* C8 Si4 Ta3 Zr1 in P1, no. 1: PBEsol electronic DOS in a window of about ±0.4 eV centered on the Fermi energy 0.301 states/eV per atom, mixing enthalpy with respect to Cm TaSiC2 and Cm ZrSiC2 -3.147 meV per atom
* Cu6 In1 O8 in I4/mmm, no. 139, S-for-O substitution, 1 out of 16: PBEsol electronic DOS in a window of about ±0.4 eV centered on the Fermi energy 0.447 states/eV per atom
* Bi2 La2 O2 Ti1 Zn1 in P-4m2, no. 115: r2SCAN+D3(BJ) electronic DOS in a window of about ±0.4 eV centered on the Fermi energy 0.585 states/eV per atom
* Cu8 Sc1 Sn3 in P3m1, no. 156: r2SCAN+SOC electronic DOS in a window of about ±0.4 eV centered on the Fermi energy 0.348 states/eV per atom